Computed values

The reaction Si-CH3 + H2 → Si-H + CH4 of one molecule with one Si-CH3 bond in low-k organosilicate glass (SiCOH) with a 2:3 CH3:Si ratio (Si27C18O45H54 supercell) (initial state with the molecule next to the bond, one site chosen for a low-lying TS, bond length 1.84 Å, attacked Si neighbors: 3 O + 1 C, leaving C neighbors: 3 H + 1 Si, angles to the bond: 110°, 111°, 112°) was studied in r²SCAN+rVV10 (remark: the glass is a bond-switching model), where its distance between the attacked Si and the leaving C equals 1.84 Å, its Si–H attack distance (target atom to the attacking atom of the molecule) equals 3.49 Å, its d(H_attacking–H_transferred) equals 0.75 Å and its r(leaving C···transferred H) equals 4.04 Å. The reaction Si-C + HBr → Si-Br + H-C of one molecule with one Si-C bond in a-SiCN:H with 39 at.% H (modeled as Si36N22C28H54) (initial state with the molecule next to the bond, one site chosen for a low-lying TS, bond length 1.92 Å, attacked Si neighbors: 2 N + 2 C, leaving C neighbors: 1 H + 3 Si, angles to the bond: 93°, 102°, 146°) was studied in r²SCAN+rVV10 (remark: the glass is a bond-switching model), where its distance between the attacked Si and the leaving C equals 1.92 Å, its distance of the molecule's bromine atom from the attacked silicon atom equals 5.46 Å, its distance between the attacking molecule's bromine and the transferring hydrogen equals 1.47 Å and its r(leaving C···transferred H) equals 5.92 Å. Within r²SCAN+rVV10, the reaction Si-C + H2 → Si-H + H-C of one molecule with one Si-C bond in SiBCN (amorphous, 8 at% H, model formula Si28B24N54C8H10) (reactant complex at a single typical site: bond length 1.9 Å, Si under attack with 2 N and 2 C neighbors, departing C with 2 B and 2 Si neighbors at 95°, 115° and 130° to the bond) (remark: the glass is a bond-switching model) is found to have a distance between the attacked Si and the leaving C of 1.93 Å, a Si–H attack distance (target atom to the attacking atom of the molecule) of 1.92 Å, a d(H_attacking–H_transferred) of 0.74 Å and a r(leaving C···transferred H) of 2.04 Å. Within r²SCAN+rVV10, the reaction Si-C + HF → Si-F + H-C of one molecule with one Si-C bond in organosilicate glass (SiCOH) with 25% of its bridges as Si-CH2-Si (Si32C16O48H32 model) (reactant complex at a single typical site: bond length 1.86 Å, Si under attack with 2 O and 2 C neighbors, departing C with 2 H and 2 Si neighbors at 107°, 110° and 115° to the bond) (remark: the glass is a bond-switching model) is found to have a distance between the attacked Si and the leaving C of 1.86 Å, a distance of the molecule's fluorine atom from the attacked silicon atom of 4.58 Å, a distance between the attacking molecule's fluorine and the transferring hydrogen of 0.97 Å and a r(leaving C···transferred H) of 2.98 Å. Within r²SCAN+rVV10, the reaction Si-C + H2O → Si-OH + H-C of one molecule with one Si-C bond in hydrogenated amorphous silicon carbide (SiC:H) with 42% H (modelled as Si40C44H60) (at one 1.92 Å bond picked for a low transition state, with the attacked Si bonded to 1 H and 3 C, and the leaving C to 4 Si at angles of 82°, 110° and 130° to the bond, with the molecule beside it, before it reacts) (remark: the glass is a bond-switching model) is found to have a distance between the attacked Si and the leaving C of 1.92 Å, a distance of the molecule's oxygen atom from the attacked silicon atom of 3.72 Å, a distance between the attacking molecule's oxygen and the transferring hydrogen of 0.97 Å and a r(leaving C···transferred H) of 3.59 Å. Within r²SCAN+rVV10, the reaction Si-CH3 + HCl → Si-Cl + CH4 of one molecule with one Si-CH3 bond in organosilicate glass (SiCOH) with one methyl group to three Si (modelled as Si30C10O55H30) (at one 1.84 Å bond picked as typical, with the attacked Si bonded to 3 O and 1 C, and the leaving C to 3 H and 1 Si at angles of 107°, 113° and 114° to the bond, with the molecule beside it, before it reacts) (remark: the glass is a bond-switching model) is found to have a distance between the attacked Si and the leaving C of 1.84 Å, a distance of the molecule's chlorine atom from the attacked silicon atom of 6.10 Å, a distance between the attacking molecule's chlorine and the transferring hydrogen of 1.29 Å and a r(leaving C···transferred H) of 4.48 Å. Within r²SCAN+rVV10, the reaction Si-C + H2O → Si-OH + H-C of one molecule with one Si-C bond in amorphous SiOC (9 at.% C, no H, modeled as Si42C10O64) (at one 1.94 Å bond picked for a low transition state, with the attacked Si bonded to 3 O and 1 C, and the leaving C to 4 Si at angles of 106°, 110° and 114° to the bond, in the product) (remark: the glass is a bond-switching model) is found to have a distance between the attacked Si and the leaving C of 3.20 Å, a distance of the molecule's oxygen atom from the attacked silicon atom of 1.64 Å, a distance between the attacking molecule's oxygen and the transferring hydrogen of 2.24 Å and a r(leaving C···transferred H) of 1.08 Å. The reaction Si-C + H2O → Si-OH + H-C of one molecule with one Si-C bond in SiOCN (amorphous, 11 at% H, model formula Si40O40N18C10H14) (at one 1.86 Å bond picked as typical, with the attacked Si bonded to 2 O, 1 N and 1 C, and the leaving C to 2 H and 2 Si at angles of 109°, 110° and 112° to the bond, in the product) was studied in r²SCAN+rVV10 (remark: the glass is a bond-switching model), where its distance between the attacked Si and the leaving C equals 3.12 Å, its distance of the molecule's oxygen atom from the attacked silicon atom equals 1.63 Å, its distance between the attacking molecule's oxygen and the transferring hydrogen equals 2.13 Å and its r(leaving C···transferred H) equals 1.08 Å.